{"compound": "the aqueous cleavage of the Si-N bond of SiF3-N(CH3)2 (a cluster model of SiCN) by OH⁻", "system": "3 further explicit waters, etchant at 1 mol/L, associative path", "method": "DLPNO-CCSD(T)/CBS//B3LYP-D4 plus ωB97M-V/SMD solvation", "remark": "this method missed its lab check; ωB97M-V's Si-N barriers are far below those from measured etch rates", "Gibbs free energy of activation ΔG‡ at 25 °C for the greatest climb from the reactants or any previously reached minimum [kJ mol⁻¹]": 49.3, "log₁₀(k_TST/s⁻¹) per bond (25 °C, [etchant] = 1 M)": 4.2}
{"compound": "the aqueous oxidation of the Si-Ge bond of Si(GeH3)(OH)2-GeH3 (a cluster model of SiGe) by H2O2", "system": "4 further explicit waters, etchant at 1 mol/L, multistep oxidation", "method": "r²SCAN-D4/SMD//B3LYP-D4", "remark": "this method missed its lab check; ωB97M-V's barriers for Ge and SiGe are far above those from measured etch rates", "Gibbs free energy of activation ΔG‡ at 25 °C for the greatest climb from the reactants or any previously reached minimum [kJ mol⁻¹]": 52.3, "log₁₀(k_TST/s⁻¹) per bond (25 °C, [etchant] = 1 M)": 3.6}
{"compound": "the aqueous cleavage of the Si-N bond of Si(NH2)(OH)2-NHSiH3 (a cluster model of silicon nitride) by HF2⁻ with NH4⁺", "system": "3 further explicit waters, etchant at 1 mol/L, its parts already together, an alternative to the lowest path found, associative path", "method": "r²SCAN-D4/SMD//B3LYP-D4", "remark": "this method missed its lab check; ωB97M-V's Si-N barriers are far below those from measured etch rates", "Gibbs free energy of activation ΔG‡ at 25 °C for the greatest climb from the reactants or any previously reached minimum [kJ mol⁻¹]": 56.4}
{"compound": "the aqueous oxidation of the Si-H bond of Si(OH)3-H by peracetic acid with HF", "system": "3 further explicit waters, etchant at 1 mol/L, its parts already together, multistep oxidation", "method": "PBE0-D3(BJ)/SMD//B3LYP-D4", "remark": "this method missed its lab check", "Gibbs free energy of activation ΔG‡ at 25 °C for the greatest climb from the reactants or any previously reached minimum [kJ mol⁻¹]": 80.2, "lg(k/s⁻¹) per bond from Eyring theory at 25 °C and c(preassociated etchant) = 1 mol/L": -1.3}
{"compound": "HF2⁻ attack on a Si(OSiH3)F2-OSiH3 cluster representing SiO2 with Si–O bond rupture in aqueous medium", "system": "4 further explicit waters, etchant at 1 mol/L, an alternative to the lowest path found, associative path", "method": "ωB97M-V/C-PCM//B3LYP-D4", "remark": "this method missed its lab check", "Gibbs free energy of activation ΔG‡ at 25 °C for the greatest climb from the reactants or any previously reached minimum [kJ mol⁻¹]": 41.2}
{"compound": "Zr–O bond scission in Zr(OH)3-OZr(OH)3, a molecular model of ZrO2, via acidic hydrolysis with H3O⁺ in water", "system": "2 further explicit waters, etchant at 1 mol/L, hydrolysis", "method": "PBE0-D3(BJ)/SMD//B3LYP-D4", "remark": "this method missed its lab check; the metal has fewer neighbors than in many solids, so may react far more easily than its film; the metal may hold too few waters; ωB97M-V's barriers on metals are below measured ones; forms with a further bridge, which can be much lower, were left out", "Gibbs free energy of activation ΔG‡ at 25 °C for the greatest climb from the reactants or any previously reached minimum [kJ mol⁻¹]": 39.4, "log₁₀(k_TST/s⁻¹) per bond (25 °C, [etchant] = 1 M)": 5.9}
{"compound": "reaction of AlF2(H2O)–OAl(OH)2(H2O) (model compound for Al2O3) with HF and the H3O⁺ ion that cleaves the Al–O linkage in water", "system": "3 further explicit waters, etchant at 1 mol/L, its parts already together, a path on which the metal first binds the new group", "method": "ωB97M-V/SMD//B3LYP-D4", "remark": "this method missed its lab check; the metal has fewer neighbors than in many solids, so may react far more easily than its film; the metal may hold too few waters; ωB97M-V's barriers on metals are below measured ones; forms with a further bridge, which can be much lower, were left out", "Gibbs free energy of activation ΔG‡ at 25 °C for the greatest climb from the reactants or any previously reached minimum [kJ mol⁻¹]": 42.9, "lg(k/s⁻¹) per bond from Eyring theory at 25 °C and c(preassociated etchant) = 1 mol/L": 5.3}
{"compound": "aqueous reaction Si(NH2)3-NH2 + HF2⁻ (Si–N scission, SiN_x cluster model)", "system": "6 further explicit waters, etchant at 1 mol/L, an alternative to the lowest path found, associative path", "method": "r²SCAN-D4/SMD//B3LYP-D4", "remark": "this method missed its lab check; ωB97M-V's Si-N barriers are far below those from measured etch rates", "Gibbs free energy of activation ΔG‡ at 25 °C for the greatest climb from the reactants or any previously reached minimum [kJ mol⁻¹]": 26.4}
{"compound": "the aqueous cleavage of the Si-O bond of SiF3-OSiH3 (a cluster model of SiO2) by HF2⁻", "system": "4 further explicit waters, etchant at 1 mol/L, an alternative to the lowest path found, associative path", "method": "LC-ωPBE-D3(BJ)/SMD//B3LYP-D4", "remark": "this method missed its lab check", "Gibbs free energy of activation ΔG‡ at 25 °C for the greatest climb from the reactants or any previously reached minimum [kJ mol⁻¹]": 31.8}
{"compound": "HF/H3O⁺ etching of the Si–O bond of SiF2–O in the cyclic cluster SiF2O(SiH2O) modelling strained SiO2, in aqueous solution", "system": "3 further explicit waters, etchant at 1 mol/L, its parts already together, an alternative to the lowest path found, associative path", "method": "PBE0-D3(BJ)/SMD//B3LYP-D4", "remark": "this method missed its lab check; rough, as a constrained structure stands in for a saddle", "Gibbs free energy of activation ΔG‡ at 25 °C for the greatest climb from the reactants or any previously reached minimum [kJ mol⁻¹]": 34.0}
{"compound": "aqueous etching of the Si-P bond in a SiF3-PH2 cluster modelling P-doped silicon by anionic OH⁻", "system": "3 further explicit waters, etchant at 1 mol/L, associative path", "method": "PBE0-D3(BJ)/SMD//B3LYP-D4", "remark": "this method missed its lab check", "Gibbs free energy of activation ΔG‡ at 25 °C for the greatest climb from the reactants or any previously reached minimum [kJ mol⁻¹]": 55.0, "log₁₀(k_TST/s⁻¹) per bond (25 °C, [etchant] = 1 M)": 3.2}
{"compound": "the aqueous cleavage of the Si-H bond of Si(SiH3)3-H (a cluster model of silicon) by OH⁻", "system": "1 further explicit water, etchant at 1 mol/L, associative path", "method": "ωB97M-V/C-PCM//B3LYP-D4", "remark": "this method missed its lab check; with so few waters the barrier may be far off", "Gibbs free energy of activation ΔG‡ at 25 °C for the greatest climb from the reactants or any previously reached minimum [kJ mol⁻¹]": 45.6, "log₁₀(k_TST/s⁻¹) per bond (25 °C, [etchant] = 1 M)": 4.8}
{"compound": "the aqueous cleavage of the B-O bond of BF2-OSi(OH)3 (a cluster model of borosilicate glass) by H2PO4⁻", "system": "3 further explicit waters, etchant at 1 mol/L, associative path", "method": "PBE0-D3(BJ)/SMD//B3LYP-D4", "remark": "this method missed its lab check; rough, as its top isn't a saddle", "Gibbs free energy of activation ΔG‡ at 25 °C for the greatest climb from the reactants or any previously reached minimum [kJ mol⁻¹]": 72.6, "log₁₀(k_TST/s⁻¹) per bond (25 °C, [etchant] = 1 M)": 0.1}
{"compound": "Si–O bond scission in Si(GeH3)3-OH, a molecular model of SiGe, via acidic hydrolysis with H3O⁺ in water", "system": "3 further explicit waters, etchant at 1 mol/L, associative path", "method": "ωB97M-V/C-PCM//B3LYP-D4", "remark": "this method missed its lab check; probably too high, as the hydronium must stay beside the bond", "Gibbs free energy of activation ΔG‡ at 25 °C for the greatest climb from the reactants or any previously reached minimum [kJ mol⁻¹]": 73.1, "log₁₀(k_TST/s⁻¹) per bond (25 °C, [etchant] = 1 M)": 0.0}
{"compound": "the aqueous cleavage of the Ge-Ge bond of Ge(GeH3)2(OH)-GeH3 (a cluster model of germanium) by water (helped by H3PO4)", "system": "3 further explicit waters, etchant at 1 mol/L, an alternative to the lowest path found, direct path with no adduct", "method": "ωB97M-V/C-PCM//B3LYP-D4", "remark": "this method missed its lab check; ωB97M-V's barriers for Ge and SiGe are far above those from measured etch rates", "Gibbs free energy of activation ΔG‡ at 25 °C for the greatest climb from the reactants or any previously reached minimum [kJ mol⁻¹]": 167.2}
{"compound": "aqueous cleavage of the Si-Si bond of SiH(OSiH3)(SiH3)-SiH3 (a cluster model of silicon's native oxide) by water (helped by H3PO4)", "system": "3 further explicit waters, etchant at 1 mol/L, an alternative to the lowest path found, associative path", "method": "LC-ωPBE-D3(BJ)/SMD//B3LYP-D4", "remark": "this method missed its lab check", "Gibbs free energy of activation ΔG‡ at 25 °C for the greatest climb from the reactants or any previously reached minimum [kJ mol⁻¹]": 140.3}
{"compound": "breaking of the Si-C linkage in Si(OH)F2-CH2SiH3 (model of SiC or SiCO) by two HF molecules, aqueous", "system": "3 further explicit waters, etchant at 1 mol/L, its parts already together, associative path", "method": "r²SCAN-D4/SMD//B3LYP-D4", "remark": "this method missed its lab check; B3LYP-D4 and ωB97M-V disagree, so the saddle may be misplaced", "Gibbs free energy of activation ΔG‡ at 25 °C for the greatest climb from the reactants or any previously reached minimum [kJ mol⁻¹]": 120.6, "lg(k/s⁻¹) per bond from Eyring theory at 25 °C and c(preassociated etchant) = 1 mol/L": -8.3}
{"compound": "splitting of the Si–Si bond of the Si model cluster SiH3-SiH3 on reaction with the HF2⁻ anion under aqueous conditions", "system": "2 further explicit waters, etchant at 1 mol/L, associative path", "method": "r²SCAN-D4/SMD//B3LYP-D4", "remark": "this method missed its lab check", "Gibbs free energy of activation ΔG‡ at 25 °C for the greatest climb from the reactants or any previously reached minimum [kJ mol⁻¹]": 98.3, "log₁₀(k_TST/s⁻¹) per bond (25 °C, [etchant] = 1 M)": -4.4}
{"compound": "Nb–N bond breaking by HF(aq) aided by H3O⁺(aq) at an oxidized niobium nitride surface (cluster model: NbO(OH)2-NHNbO(OH)2)", "system": "3 further explicit waters, etchant at 1 mol/L, its parts already together, a path on which the metal first binds the new group", "method": "LC-ωPBE-D3(BJ)/SMD//B3LYP-D4", "remark": "this method missed its lab check; the metal has fewer neighbors than in many solids, so may react far more easily than its film; the metal may hold too few waters; ωB97M-V's barriers on metals are below measured ones; forms with a further bridge, which can be much lower, were left out", "Gibbs free energy of activation ΔG‡ at 25 °C for the greatest climb from the reactants or any previously reached minimum [kJ mol⁻¹]": 34.4, "lg(k/s⁻¹) per bond from Eyring theory at 25 °C and c(preassociated etchant) = 1 mol/L": 6.8}
{"compound": "aqueous-phase reaction Si(CH2OH)(OH)2-OSiH3 + H3PO4 breaking the Si-O bond (cluster model of a low-k film or silane monolayer)", "system": "3 further explicit waters, etchant at 1 mol/L, associative path", "method": "ωB97M-V/C-PCM//B3LYP-D4", "remark": "this method missed its lab check", "Gibbs free energy of activation ΔG‡ at 25 °C for the greatest climb from the reactants or any previously reached minimum [kJ mol⁻¹]": 61.6, "log₁₀(k_TST/s⁻¹) per bond (25 °C, [etchant] = 1 M)": 2.0}
{"compound": "cleavage of the W–O bond by HBr in water for the WO2(OH)-OWO2OH cluster model of WO3", "system": "3 further explicit waters, etchant at 1 mol/L, its parts already together, a path on which the metal first binds the new group", "method": "ωB97M-V/SMD//B3LYP-D4", "remark": "this method missed its lab check; the metal has fewer neighbors than in many solids, so may react far more easily than its film; the metal may hold too few waters; ωB97M-V's barriers on metals are below measured ones; forms with a further bridge, which can be much lower, were left out", "Gibbs free energy of activation ΔG‡ at 25 °C for the greatest climb from the reactants or any previously reached minimum [kJ mol⁻¹]": 58.8, "lg(k/s⁻¹) per bond from Eyring theory at 25 °C and c(preassociated etchant) = 1 mol/L": 2.5}
{"compound": "Si-H bond scission in Si(SiH3)F2-H by HF2⁻ and NH4⁺ in aqueous solution (model of silicon)", "system": "3 further explicit waters, etchant at 1 mol/L, its parts already together, associative path", "method": "PBE0-D3(BJ)/SMD//B3LYP-D4", "remark": "this method missed its lab check", "Gibbs free energy of activation ΔG‡ at 25 °C for the greatest climb from the reactants or any previously reached minimum [kJ mol⁻¹]": 40.0, "lg(k/s⁻¹) per bond from Eyring theory at 25 °C and c(preassociated etchant) = 1 mol/L": 5.8}
{"compound": "neutral Si–N hydrolysis of Si(NH2)3-NH2 (Si3N4 cluster model) in water", "system": "4 further explicit waters, in pure water, an alternative to the lowest path found, associative path", "method": "ωB97M-V/SMD//B3LYP-D4", "remark": "this method missed its lab check; ωB97M-V's Si-N barriers are far below those from measured etch rates", "Gibbs free energy of activation ΔG‡ at 25 °C for the greatest climb from the reactants or any previously reached minimum [kJ mol⁻¹]": 78.4}
{"compound": "cleavage of the Ge–Si bond by HF in water for the Ge(SiH3)(OH)2-SiH3 cluster model of SiGe", "system": "6 further explicit waters, etchant at 1 mol/L, an alternative to the lowest path found, direct path with no adduct", "method": "ωB97M-V/C-PCM//B3LYP-D4", "remark": "this method missed its lab check; ωB97M-V's barriers for Ge and SiGe are far above those from measured etch rates", "Gibbs free energy of activation ΔG‡ at 25 °C for the greatest climb from the reactants or any previously reached minimum [kJ mol⁻¹]": 156.8}